DFT results

When an isolated [001] wire in vacuum, 0.44 nm in diameter, of tungsten disilicide (WSi2) in I4/mmm, no. 139 (9 atoms per unit cell, composition W3Si6, T = 300 K, transport along the wire axis) is calculated with PBEsol on rescaled r2SCAN geometries (remark: not checked against measurements; partly reconstructed from the ideal cut), the ballistic conductance is 1.72 G₀, the ballistic electrical conductance divided by cross-section area is 0.861 ×10¹⁵ S/m², the per-area ballistic conductance ratio (G/A)/(G/A)_bulk is 5.71, the bulk-normalized conductivity (CRTA, same τ as bulk) is 3.73 and the majority-spin fraction of the ballistic conductance is 32 %. We ran CCSD(T)//PBE0-D3(BJ) on the gas-phase reaction Ag(iPr-amd) + H2O → Ag(OH) + HiPr-amd (iPr-amd: N,N'-diisopropylacetamidinato) (remark: not checked against measurements) and found that its ΔH_rxn at 298 K is 66.6 kJ/mol. We ran optB88-vdW on rev-vdW-DF2 geometries on an ordered monolayer of the thiol C4H10S (R-SH → RS* + ½ H2, R = butyl) on clean Mo(110) single-crystal surface (packing density 4.77 molecules/nm², 1 per supercell) (remark: this kind of calculation missed its lab check; such changes were mostly too negative; noisy by about 0.05 eV) and found that its coating-induced work function change is -2.21 eV. We ran r2SCAN+rVV10 on one Y atom on free-standing monolayer 1H-MoSe2 with one Mo vacancy (remark: not checked against measurements; a trap on the path costs more to leave; leaving the opening costs more) and found that its through-sheet diffusion barrier from where the atom lands is 0.14 eV. When the H interstitial in C-type yttrium oxide (charge +1, atom: Y with 6 O at 2.22 to 2.36 Å and 1 H at 2.32 Å, 2.3 Å from the defect) is calculated with HSE06 ΔSCF on r2SCAN geometries (remark: such values missed their lab check, which had only other elements), the Y 3d core-level shift relative to the same site in the perfect crystal is 0.33 eV and the Y 3d BE shift referenced to the mean over Y sites in the pristine host is 0.30 eV. We ran HISS on nitrogen incorporated in place of oxygen in the amorphous InGaZnO4 network (remark: a learned potential made the glass; not checked against measurements, and a related check on crystals missed) and found that its σ[ε(+1/-1)], site-to-site is 0.25 eV and its standard deviation across defect sites of the +1/-1 thermodynamic transition level measured from the valence band edge is 0.26 eV. When H adlayer on the mixed Al/Ru-terminated RuAl(110) surface (slab cell with a surface area of 1.01 nm²) is calculated with rev-vdW-DF2, the φ (coverage 1.0 nm⁻²) is 4.92 eV, the mean Bader partial charge summed over each adsorbate, at 1.0 adsorbates per square nanometer is -0.38 e, the φ (coverage 3.9 nm⁻²) is 4.94 eV, the mean Bader partial charge summed over each adsorbate, at 3.9 adsorbates per square nanometer is -0.40 e, the φ (coverage 7.9 nm⁻²) is 5.04 eV and the mean Bader partial charge summed over each adsorbate, at 7.9 adsorbates per square nanometer is -0.39 e. We ran ωB97M-V//ωB97X-D3(BJ) on the dissociation of ZrOCl into ZrCl and O in the gas phase (remark: not checked against measurements; a ground state's spin is unsure) and found that its energy required to break the bond at T = 0 K is 7.78 eV. We ran rev-vdW-DF2 on Ta(CH3O)(ads) + H(ads) → Ta(ads) + CH3OH(ads) on Si-terminated TaSi2(10-12) (remark: this method puts whole depositions too far uphill) and found that its surface reaction energy ΔE, each adsorbate in its own cell is 2.19 eV. When the reaction OH* + pyrrole → NC4H4* + H2O on amorphous SiO2 with a methylated surface, used as a model of SiOCH, having 2.8 Si-CH3 and 1.4 OH per square nanometer (1.45 nm² slab cell, gas phase at 10 Pa) is calculated with transition-state theory on ωB97M-V//r2SCAN+rVV10 (remark: r2SCAN+rVV10 missed its lab check on sticking probabilities; one patch of a glass that a learned potential made; the slab may have a lower form), the activation energy for reaction out of the adsorbed state from the Arrhenius equation at 250 °C is 1.97 eV, the log10(k/s⁻¹) from the adsorbed state at 250 °C is -7.2, the log10 of the reverse rate constant in s⁻¹ at 250 °C is -1.9 and the base-10 logarithm of the reactive sticking coefficient, 250 °C is -17.6. When atomic F adsorbed on θ-TaN(0001), with a full layer of NH in the places of the next N (coverage 1.12 per nm², reacted: HF (with H from the surface, unbound)) is calculated with vdW-DF2 (remark: not checked against measurements; an idealized termination; other products may be lower), the reactive adsorption energy E_ads vs. gas-phase adsorbate (more negative = stronger binding) is -3.40 eV. We ran transition-state theory on HSE06-D3(BJ)//r2SCAN+rVV10 (no better than guessing on published processes) on the initial uptake of MoCl5 after the inhibitor 3-hexyne (100 Pa; a full layer wherever it stays) on amorphous MoO3 surface (4.1 OH nm⁻²) representing the native oxide on Mo relative to the amorphous SiO2 surface (4.1 OH nm⁻²) (precursor pressure of 10 Pa) (remark: r2SCAN+rVV10 missed its lab check on sticking probabilities; first steps on ideal surfaces, not a film's selectivity; one patch of a glass that a learned potential made; the limits are for a further step that takes 1 s or no time; the slab has a lower form; this approach missed its lab check on selectivity; uptake on SiO2 may be too low; uptake on oxidised Mo is rough) and found that its lower limit of log10 of the uptake rate on oxidised Mo over that on SiO2 at 250 °C is -4.1, its lower limit of log10 of the uptake rate on oxidised Mo over that on SiO2 at 550 °C is -2.7, its upper limit of lg(R_Mo,ox/R_SiO2) at T = 250 °C is -1.7 and its upper limit of lg(R_Mo,ox/R_SiO2) at T = 550 °C is -1.2. We ran CCSD(T)//ωB97X-D3(BJ) on the gas-phase dissociative ionization e⁻ + InMe(SH) → In(SH)⁺ + CH3 + 2 e⁻ (remark: not checked against measurements) and found that its thermochemical onset at 0 K is 9.34 eV. We ran RPBE on the Ru(0001)/β-Si3N4(0001) CSL heterointerface containing O (solute coverage 1 atom per 1.58 nm², 25:3 coincidence cell, 30° rotation, Si3N4 strained 2.6% and 2.6%) (remark: the same calculation in r2SCAN missed its lab check; an idealized interface, with no sites tried inside the Si3N4; includes a transfer of charge that parted faces wouldn't have) and found that its free-surface minus interface segregation energy per solute atom (Rice-Wang, negative = embrittling), with the solute on the Si3N4 fracture surface is 1.02 eV. We ran transition-state theory on ωB97M-V//r2SCAN+rVV10 on the reaction [C4H10O3P]H* + Hf(NMe2)4 → [C4H10O3P]Hf(NMe2)3* + HNMe2 (Hf(NMe2)4 = tetrakis(dimethylamido)hafnium) at a full inhibitor layer of butylphosphonic acid (bound by BuPO3H2 + OH* → PC4H10O3* + H2O; 4.5 per nm²), less one molecule per cell, on m-ZrO2(-111) hydroxylated with 4.5 bridging OH nm⁻² (1.33 nm² slab cell, gas phase at 10 Pa) (remark: not checked against measurements; a chelated product may be lower; the reference layer relaxed to a lower form; with estimated vibrations) and found that its Arrhenius-form activation energy for release of the gaseous product from the surface at 250 °C is 0.90 eV and its decadic logarithm of the rate constant for release of the gaseous product from the surface in s⁻¹ at 250 °C is 10.8. We ran r2SCAN-D4//ωB97X-D3(BJ) on the gas-phase dissociative ionization e⁻ + Ir(EtCp)(C2H4) → Ir(C2H4)⁺ + EtCp + 2 e⁻ (remark: not checked against measurements) and found that its thermochemical onset at 0 K is 11.46 eV.